monoclinic HfO2 (space group P21/c), interstitial N, in its lowest form at each charge | DD-r2SCAN (remark: not checked against measurements) | E(2+/+) - E_VBM: 2.46 eV | shift per unit pressure of the (+2/+1) defect level measured from the valence band edge, ET − EV: -11 meV/GPa | pressure coefficient of the depth of the (+2/+1) charge transition level below the conduction band edge: 19 meV/GPa
4H-SiC (space group P63mc), interstitial Pt, in its lowest form at each charge | DD-r2SCAN (remark: not checked against measurements) | E(2+/+) - E_VBM: 0.77 eV | shift per unit pressure of the (+2/+1) defect level measured from the valence band edge, ET − EV: 2 meV/GPa | pressure coefficient of the depth of the (+2/+1) charge transition level below the conduction band edge: 1 meV/GPa